Compound  Case  Functional  Remark  Result
second intermediate in the aqueous cleavage of the Si-Si bond of Si(SiH3)F2-SiH3 (a cluster model of silicon) by H2F3⁻  3 further explicit waters, etchant at 1 mol/L, associative path; at this point: with the bond broken and a new group on the center  ωB97M-V/SMD//B3LYP-D4  -  partial charge on the central Si from IAO population analysis 1.65 e; leaving Si atom charge (IAO) -0.27 e
Bi adatom on a freestanding GaS monolayer  -  HSE  not checked against measurements  energy of formation when neutral, from solid bismuth 2.27 eV
β-Si<sub>3</sub>N<sub>4</sub> (0001) with surface densities of 6.0 nm⁻² for NH<sub>2</sub> and 6.0 nm⁻² for NH  N atom (in C2H9N2Si; bonded to 2 C and Si) of the adsorbed product of the step N-SiH(NMe2)2* + NH3 → N-SiH(NH2)(NMe2)* + HNMe2 (earlier: SiH(NMe2)3 binds at N-H and loses NMe2 as HNMe2), at a coverage of 0.67/nm²  PBEsol ΔSCF on r²SCAN+rVV10 geometries  not checked against measurements; the product may have lower forms  N 1s binding energy shift with respect to N bound to 2 C and one Si in gaseous tris(dimethylamino)silane -1.17 eV
a single Co adatom on one layer of pseudomorphic Ir on Ru(0001)  -  GGA-PBEsol  the same calculation in r2SCAN+rVV10 missed its lab check on metal adatoms; the added element's arrangement is assumed  atomic adsorption energy with respect to the isolated atom (negative means binding) -4.593 eV